First-principles data

| formula | space group | functional | permittivity at 633 nm (ε1) | permittivity at 633 nm (ε2) |
|---|---|---|---|---|
| Ag4Au5Cu | P4/mmm, no. 123 | r2SCAN meta-GGA | -13 | 3.2 |
| CaSc2Cu3 | P4/mmm | r2SCAN meta-GGA | -4.6 | 8.9 |
| Ba2CuPt3Sb4 | P-4m2, no. 115 | r2SCAN meta-GGA | 0.05 | 9.7 |
| Hf4BiSbP2 | P-6m2 | r2SCAN meta-GGA | 3.1 | 15 |
| λ-Fe2Mo | - | r2SCAN meta-GGA | 3.8 | 39 |
| Pt5SbTi | P4/mmm, no. 123 | r2SCAN meta-GGA | 9.9 | 42 |
| GeSi2Sr2Zn | P6_3/mmc, no. 194 | r2SCAN meta-GGA | 6.0 | 12 |
| BaSr5Zn6 | Cmmm, no. 65 | r2SCAN meta-GGA | -7.3 | 12 |
| GaHfZn | P-6m2, no. 187 | r2SCAN meta-GGA | 5.7 | 19 |
| La8PdSn2 | C2/m, no. 12 | r2SCAN meta-GGA | -3.7 | 19 |
| CuMg4Rh | I422, no. 97 | r2SCAN meta-GGA | -8.3 | 15 |
| CTiW | P2_1/c, no. 14 | r2SCAN meta-GGA | 6.1 | 21 |
| InRb2Sb2Sr | Ibam, no. 72 | r²SCAN+rVV10 | 7.6 | 9.6 |
| AsLa2Ni4P3 | P-4m2, no. 115 | r2SCAN meta-GGA | 2.3 | 15 |
| Pt5TiZn2 | I4/mmm, no. 139 | r2SCAN meta-GGA | 1.2 | 42 |
| AsSe2Y3 | Immm, no. 71 | r2SCAN meta-GGA | -0.36 | 1.5 |
| Al9BaSr4 | R-3m, no. 166 | r2SCAN meta-GGA | 1.5 | 20 |
| GaInZn11 | C2/m, no. 12 | r2SCAN meta-GGA | -40 | 28 |
| NiGeSe | P21/c | r2SCAN meta-GGA | 14 | 28 |
| Al9Ba3Cu2 | Immm, no. 71 | r2SCAN meta-GGA | 1.4 | 27 |
| ordered Sr0.2Ca0.8Au | P4/mmm, no. 123 | r2SCAN meta-GGA | -4.2 | 4.0 |
| Ga2Ge2Sc5 | Cmce, no. 64 | r2SCAN meta-GGA | -0.33 | 14 |
| MgPd7Sb2 | I4/mmm, no. 139 | r2SCAN meta-GGA | -8.6 | 20 |
| Al7Ca2Pd | P-4m2, no. 115 | r2SCAN meta-GGA | -0.36 | 28 |